Computed values

mBJ predicts that LuAgSe2 [#164] has a computed difference between the lowest direct gap and the fundamental band gap in mBJ of 0.37 eV.

mBJ gives HgCrF8 [#148] a computed difference between the lowest direct gap and the fundamental band gap in mBJ of 0.00 eV.

mBJ gives Pb5Ti6O15(SeO3)2 [#166] a computed difference between the lowest direct gap and the fundamental band gap in mBJ of 0.03 eV.

mBJ gives NaZnP [#187] a computed difference between the lowest direct gap and the fundamental band gap in mBJ of 0.59 eV.